{"compound": "cubic calcium tin oxide (Ca6SnO8)", "space_group": "Fm-3m, cubic", "system": "at 3 GPa", "method": "PET-OMat-S+D3(BJ) (machine-learned potential)", "volume [A^3/atom]": 14.0}